First-principles data

Crystal  Space group  Case  Functional  Binding energy of one added Co atom [eV]  Volume that one added Co atom takes up [Å³]  Change of the cell's net moment with one Co atom added [μB]
TaV2C2  R-3m, rhombohedral  Co at an interstitial site  DFT-LDA  -1.42  10.5  0.00
TaRh4Zn3  P4/mmm, tetragonal  Co at an interstitial site  r2SCAN meta-GGA  -4.84  19.6  2.18